the reaction Si2Cl6* → 2 SiCl3* on Si-terminated tetragonal MoSi2(112) precovered with 12.1 F per nm², 1.24 nm² cell
functional: harmonic transition-state theory on RPBE//rev-vdW-DF2
remark: the surface itself rearranges; may include a further rebuilding of the surface; only an estimate, as no saddle converged; may be too fast, as any rise to the separated fragments isn't counted
log10 of the unblocked reaction probability per gas-surface encounter at 300 °C (no blocking by the layer): -29.1

a single In adatom at a close-packed step of Rh(100)
functional: transition-state theory on PBEsol
remark: the same calculation in r2SCAN+rVV10 missed its lab check on barriers
hopping rate per path for step descent at 25 °C: 0.091 s⁻¹
hopping rate per path for step descent at 100 °C: 49 s⁻¹
hopping rate per path for step descent at 250 °C: 63000 s⁻¹
hopping rate per path for step descent at 400 °C: 3.3e+06 s⁻¹

ordered PbZr0.5Ti0.5O3 (#160), substitutional potassium impurity at the zirconium site (K_Zr)
functional: DD-RSH-CAM
remark: this charge state isn't settled
nearest-neighbor K-O distance (charge state -3): 2.28 Å
displacement of K from the lattice site in charge state -3: 0.19 Å

bare Ta(110) substrate, ordered monolayer of the alcohol C18H38O (R-OH → RO* + ½ H2, R = octadecyl)
functional: r2SCAN+rVV10 on rev-vdW-DF2 geometries
remark: not checked against measurements; a small difference, which magnifies errors
reaction energy per additional molecule as coverage goes from 3.72 to 4.35 nm⁻² (negative if favourable): -3.1 eV
reaction energy per additional molecule as coverage goes from 4.35 to 5.21 nm⁻² (negative if favourable): -3.8 eV

amorphous In-Zn oxide (In:Zn = 1:5), O atom (of a hydroxyl; neighbours Zn at 2.02 Å (which has 4 O), Zn at 2.04 Å (4 O), Zn at 2.20 Å (5 O); H at 0.972 Å; 0.97 Å from the defect) at interstitial H (charge +1; as a hydroxyl; nearest metals Zn at 2.4 Å, Zn at 2.4 Å, Zn at 2.6 Å, Zn at 2.7 Å and Zn at 2.7 Å), 1 eV broadening, energy scale calibrated to ZnO's measured peak
functional: LAK with a full core hole on r2SCAN geometries
remark: not checked against measurements; a learned potential made the glass
O K-edge XANES peak cross-section (only peak): 1.50 Mb

2H-MoSe2 (P63/mmc) with F on 2.08% of the Se sites (6.7×10²⁰ cm⁻³), bulk layered crystal, periodic array of neutral dopants, at the undoped r2SCAN+rVV10 lattice, site symmetry m, no spin-orbit coupling
functional: r2SCAN on r2SCAN+rVV10 geometries
remark: not checked against measurements; another form is close in energy, and other methods may prefer it; other states lie between the host-like edges
calculated Eg(doped) − Eg(undoped), taken between host-like band edges: 0.006 eV

AuAl2 (Fm-3m), Cu migration by the vacancy mechanism, on Al's site, paired with a vacancy of Al
functional: PBEsol on r2SCAN geometries
remark: the same calculation in r2SCAN missed its lab check; an upper bound
Ea for diffusion at constant cv: 0.91 eV

ordered Ga0.25Al0.75P (#215), substitutional iridium impurity at the aluminum site (Ir_Al), atomically ordered alloy
functional: hybrid DFT (HSE06)
remark: spin-orbit coupling matters here, and is left out; less sure for a partly filled d or f shell
(2+/+) double donor level above the valence band: 0.32 eV
(2+/+) double donor level below the conduction band: 1.99 eV
(+/0) donor level above the valence band: 0.89 eV
(+/0) donor level below the conduction band: 1.42 eV
(0/−) acceptor level above the valence band: 1.52 eV
(0/−) acceptor level below the conduction band: 0.79 eV

reaction Cu(CF3C(O)CC(CF3)O)(hfac)* → Cu(hfac)* + CF3C(O)CC(CF3)O* on Al/Cu-terminated θ-CuAl2(101), hfac: hexafluoroacetylacetonate
functional: r2SCAN+rVV10//rev-vdW-DF2
remark: this method puts whole depositions too far uphill; the surface itself rearranges
energy of reaction with all species adsorbed separately: -2.10 eV

m-HfO2, pair made of a substitutional aluminum impurity at the hafnium site and a substitutional aluminum impurity at the hafnium site (Al_Hf–Al_Hf), charge -1, spin 1/2, about C1 symmetry, nucleus: Hf with 7 O at 2.03 to 2.32 Å, 4.81 Å from the atom with the most spin
functional: PBEsol on HSE06 geometries
remark: this charge is never the stable one; the isotropic part lacks core polarization
A_iso(¹⁷⁷Hf): 2.14 MHz
¹⁷⁷Hf anisotropic hyperfine parameter b (A∥ = a + 2b): 0.33 MHz

bare Mo(110), C atom (in C10H9Ni; bonded to H and 2 C, and to Mo of the surface; one of 3 alike) of reacted NiCp2 (split into C10H9Ni (on Mo) and H (on Mo)), coverage 0.89 per nm²
functional: r2SCAN on r2SCAN+rVV10 geometries
remark: other products may be lower
ground-state QTAIM charge of C: -0.22 e
atoms-in-molecules (AIM) charge on C with the core vacancy present and its charge counted: -1.23 e
core-hole-induced increase in the adsorbate's Bader electron count (overestimates CT): 0.88
CLS_max − CLS_min for C 1s over like atoms (initial state): 0.11 eV

boron and gadolinium co-doped zinc blende AlN, 12.5 at.% B and 12.5 at.% Gd on the cation sublattice, no applied stress, one SQS realization with cell contents Al36B6Gd6N48
functional: HSE06 on r2SCAN+rVV10 geometries
remark: not checked against measurements; 4f levels left out
ΔEv relative to wurtzite (anion alignment): 0.04 eV
CBO with respect to the wurtzite phase (anion-aligned, positive if higher than in wurtzite): -0.38 eV

one Zn atom on substrate-free monolayer 1H-MoSe2 with an isolated O_Se point defect in the top Se sublayer, as adsorbed, incident from above, supercell with 81 atoms in the sheet
functional: HSE06+rVV10 on r2SCAN+rVV10 geometries
highest occupied eigenvalue aligned to the electrostatic vacuum potential on the atom's side: -5.52 eV
energy of the lowest unoccupied state referenced to the atom-side vacuum level: -4.00 eV

[M − C3H7]⁺ formation by electron-impact dissociative ionization of gas-phase M = Ti(i-C3H7)Cl3, e⁻ + M → TiCl3⁺ + •CH(CH3)2 + 2 e⁻
functional: CCSD(T)//ωB97X-D3(BJ)
remark: not checked against measurements; some of this molecule's thresholds have a large triples correction
0 K thermochemical limit for the reaction: 11.12 eV

bilayer of boron phosphide on MoSSe (Se-Mo-S from the bottom) midway between AbA Bc and AbA Ca stacking, stacking order: bottom → top, anions: uppercase, in-plane lattices: strained to match
functional: optB86b-vdW
remark: not checked against measurements; sensitive to the choice of valence shells
total energy relative to AbA Bc stacking: 25.92 meV per unit cell
van der Waals gap (distance between facing atomic planes): 3.427 Å

gaseous GaMe2(iPr), name: isopropyldimethylgallium
functional: binary-encounter-Bethe (BEB) theory on G0W0 levels//ωB97X-D3(BJ)
remark: not checked against measurements
total ionization cross section at an incident electron energy of 10 eV: 0.188 Å²
total ionization cross section at an incident electron energy of 12 eV: 0.766 Å²
total ionization cross section at an incident electron energy of 15 eV: 2.70 Å²
total ionization cross section at an incident electron energy of 20 eV: 7.17 Å²
total ionization cross section at an incident electron energy of 30 eV: 13.3 Å²
total ionization cross section at an incident electron energy of 50 eV: 18.1 Å²

O vacancy with one H inside, in amorphous GaZnO (cation ratio Ga:Zn = 1:2), charge 0, H coordinated by Ga at 1.60 Å and Zn at 1.82 Å, nearest-neighbour O of H at 2.64 Å
functional: DFT (r2SCAN)
remark: a learned potential made the glass
H Bader charge: -0.44 e

bare rutile SnO2(110), ordered monolayer of the phosphonic acid C11H23O3P (R-PO(OH)2 → RPO3H* + H*, R = undec-10-enyl, H* on a surface anion)
functional: rev-vdW-DF2
remark: not checked against measurements; sensitive to the slab's thickness; a small difference, which magnifies errors; at one density or more, not every molecule is bonded to the surface; at one density or more, protons moved, so the layer isn't quite the equation's product; at one density or more, a proton has passed between the heads, so the equation gives their average form
reaction energy per additional molecule as coverage goes from 3.11 to 4.66 nm⁻² (negative if favourable): -1.8 eV

Hf-site Ga near the a-HfO2/a-InGaZn4O7 interface, 1.2 Å from interface 2 in a-HfO2, coordinated by 6 O
functional: hybrid DFT (HSE06)
remark: one site in one model; involves a charge at which the stack's own anions bond to each other; not converged with the cell's size; this method missed its lab check
thermodynamic transition level ε(+1/-1) relative to the valence band maximum of amorphous InGaZn4O7: 1.27 eV
trap level (+1/-1) below EC of a-InGaZn4O7: 1.20 eV
thermodynamic transition level ε(+1/-1) relative to the valence band maximum of amorphous HfO2: 1.26 eV
trap level (+1/-1) below EC of a-HfO2: 4.30 eV

SiH2Cl2 adsorbed on Si-terminated CoSi2(111) precovered with 2.7 Me-amd per nm², 1.49 nm² cell, Me-amd: N,N'-dimethylacetamidinate
functional: optB88-vdW//rev-vdW-DF2
remark: the same calculation in rev-vdW-DF2 missed its lab check on clean surfaces; the layer has a lower arrangement that the search missed
binding energy to the surface (negative if bound): -1.02 eV

Mn diffusion along the Σ13 (510)[001] symmetric tilt grain boundary in fcc Cu
functional: RPBE
remark: the same calculation in r2SCAN missed its lab check
vacancy-mediated migration barrier of substitutional Mn on Cu sites along [001], as an Mn–vacancy pair: 1.00 eV
vacancy-mediated migration barrier of substitutional Mn on Cu sites along [1-50], as an Mn–vacancy pair: 1.41 eV
Em^[001] (Mn interstitial/interstitialcy): 0.65 eV
Em^[1-50] (Mn interstitial/interstitialcy): 1.69 eV

zircon-type HfSiO4, pair made of a substitutional boron impurity at the silicon site and a substitutional nitrogen impurity at the oxygen site (B_Si–N_O), charge -1, spin 1/2, about Cs symmetry, nucleus: B with 3 O at 1.50 to 1.51 Å and 1 N at 1.55 Å, part of the defect, 1.55 Å from the atom with the most spin
functional: DD-PBE0 on HSE06 geometries
isotropic hyperfine parameter a for ¹¹B: -22.8 MHz
¹¹B anisotropic hyperfine constant b (A∥ = a + 2b): 2.99 MHz
¹¹B quadrupolar coupling constant CQ: -0.60 MHz
spin-up minus spin-down electron count in the atom's Voronoi cell: 0.000 electrons

gaseous CrO2(OH)(OtBu), name: (tert-butoxo)(hydroxo)dioxochromium
functional: r2SCAN-D4//ωB97X-D3(BJ)
remark: not checked against measurements; the double hybrid and the other functionals disagree; the ion is at best metastable
adiabatic ionization potential: 9.51 eV

TaB2 (#191), iron in an interstitial position (Fe_i)
functional: DFT (r2SCAN)
remark: not checked against measurements; the ideal crystal is unstable in this method; it pushes an atom of B off its site
E_sol(Fe) vs. bulk Fe: 4.83 eV

initially clean Si(100)-p(2×2) with buckled dimers after adsorption of 0.8 S atoms per nm², A = 1.18 nm² per surface cell
functional: r2SCAN+rVV10
remark: from a provisional projection
mean ICOHP for S-Si pairs where the added S binds to 2 Si: -5.80 eV
average S–Si ICOBI of added S atoms coordinated to 2 Si: 0.93

a parallel bilayer of GaS sliding from AbbA BccB to AbbA CaaC stacking, under a vertical pressure of 2 GPa, sites lettered from the bottom, anions in capitals
functional: optB86b-vdW
remark: not checked against measurements
shear domain wall energy (Frenkel-Kontorova model): 0.999 eV/nm
line energy of a tensile domain wall in the Frenkel-Kontorova model: 1.612 eV/nm
tensile DW width (FK model): 4.76 nm

H abstraction from SiH4* forming SiH3* and H* on Ir(111) functionalized with 1.9 acac per nm², 1.61 nm² cell, acac: acetylacetonate
functional: rev-vdW-DF2
remark: not checked against measurements; an adsorbed state may be short-lived; it may split as it lands; a bond is so stretched that an adsorbate may be little more than its pieces
energy of reaction with all species adsorbed separately: -2.28 eV

C* on Al/Cu-terminated η2-CuAl(001) (b < c < a), lateral cell area: 1.23 nm²
functional: r2SCAN+rVV10//rev-vdW-DF2
remark: not checked against measurements; the surface itself rearranges
integral formation energy per adsorbate at 8.1 nm⁻², CH4(g)/H2(g) references: 2.45 eV
integral formation energy per adsorbate at 10.6 nm⁻², CH4(g)/H2(g) references: 2.81 eV

bixbyite (Ia-3) Y2O3 with a hydroxylated (111) face carrying bridging OH at an areal density of 3.1 nm⁻², C atom (in C2H5Zn; bonded to 2 H, C and Zn) of the adsorbed product of the step O-H* + ZnEt2 → O-ZnEt* + C2H6, surface concentration Γ = 0.52 nm⁻²
functional: HSE06 ΔSCF on r2SCAN+rVV10 geometries
remark: not checked against measurements; the product may have lower forms
C 1s BE shift from C bonded to 2 H, C and Zn in gaseous ZnEt2: -1.42 eV

gaseous Hf(OMe)3(OSiMe3)⁺, doublet, cation of: trimethoxo(trimethylsiloxo)hafnium
functional: ωB97X-D3(BJ)
Hirshfeld spin population on the trimethylsiloxo ligand: 0.99

Co(acac)2 adsorbed on Co/Si-terminated CoSi(100) precovered with 10.2 H per nm², 1.56 nm² cell, acac: acetylacetonate
functional: rev-vdW-DF2
d_min(Co–Si), adsorbate Co to surface Si: 2.32 Å
d_min(O–Co), adsorbate O to surface Co: 2.15 Å
d_min(C–Co), adsorbate C to surface Co: 2.17 Å
longest C-C bond length in the adsorbate: 1.51 Å
longest cobalt-oxygen bond length in the adsorbate: 1.89 Å
longest carbon-oxygen bond length in the adsorbate: 1.31 Å

short-circuited metal-insulator-metal stack (metal: Mo(110), insulator: wurtzite Al0.67Sc0.33N(0001)), 8 cation planes thick, ordered alloy with zigzag chains of the rarer cation, bcc Mo strained to fit the film, abrupt single-domain model, polarized from bottom to top, with one N vacancy in the outermost layer at the top interface, one per 83 Å², neutral cell
functional: PBEsol with a finer k-mesh on r2SCAN+rVV10 geometries
remark: not checked against measurements
ΔE_vac (ref. N2, 0 K, uncorrected): 2.93 eV